Calculated properties

| formula | system | functional | remark | result |
|---|---|---|---|---|
| hydroxylated (101) face of α-cristobalite SiO2 with 4.9 OH nm⁻² present as single silanols | band of the O-H stretch of weakly hydrogen-bonded OH bonded to Si (3 modes per cell) at the reacting site before the step O-HfBr3* + H2O → O-HfBr2(OH)* + HBr (earlier: HfBr4 binds at O-H and loses Br as HBr), computational cell 1.6 nm² in area | r2SCAN+rVV10 | such values missed their lab check in r2SCAN+rVV10 | mean harmonic wavenumber weighted by IR intensity 3763 1/cm; vibrational wavenumber in the harmonic approximation with hydrogen exchanged for deuterium 2741 1/cm |
| rutile tin dioxide | calcium at the tin position (Ca_Sn), total magnetic moment 1 μB for q = -1 and 0 μB for q = -2 | DD-r2SCAN | - | ε(-/2-) − Ev 1.82 eV; Ec − ε(-/2-) 2.17 eV |